DFT results

Si4H8N2S2 in C2/c, -3% biaxial strain parallel to (100), zero out-of-plane strain
functional: DFT-LDA
computed band gap: 2.8 eV